First-principles data

Task: estimate the r2SCAN+D3(BJ) result for monoclinic LaScH2I4 (#12) (remark: doubtful).
Answer: electron band mass 1.86 m₀

Task: estimate the PBEsol result for the (11-20) surface of Co3NiCu3 (R3m) (3.7 Å film).
Answer: electron work function 4.57 eV

Task: estimate the HSE06 result for orthorhombic ordered Cs0.5Rb0.5PbBi (#44).
Answer: ΔHf -0.31 eV/atom

Q: What does r²SCAN give for orthorhombic PdPtCuAl (#69)?
A: The mean interatomic distance between palladium and its 12 nearest neighbouring atoms is 2.702 Å.